DFT results

RuCo (R-3m, #166); optB86b-vdW; net magnetic moment μ 0.00 μ_B/atom